Crystal & Space group & Theory & Result \\
\hline
La4ScTe5 & R-3m & r²SCAN+rVV10 & La 5d orbital occupancy per atom 2.2; La 4f orbital occupancy per atom 0.2; normalized first moment of the occupied La 4f projected density of states about E$_{F}$ -1.96 eV; Sc 3d orbital occupancy per atom 1.9; normalized first moment of the occupied Sc 3d projected density of states about E$_{F}$ -2.52 eV; Te 5s orbital occupancy per atom 1.6 \\
intermetallic ErPtSn & P$\bar{6}$2m & DFT (r2SCAN) & real part of the dielectric function at 633 nm 4.1; Im(ε) at 633 nm 23 \\